Computed values

SrTl(111) (Pm$\bar{3}$m) on ScAl$_3$C$_3$(0001) (P6$_3$/mmc) by r²SCAN+rVV10 -> minimum atom–atom distance between film and substrate 2.70 Å, interfacial dipole 0.669 eV
GaN(110) (F$\bar{4}$3m) on As$_2$O$_5$(110) (P2$_1$2$_1$2$_1$) by r²SCAN+rVV10 -> minimum atom–atom distance between film and substrate 1.78 Å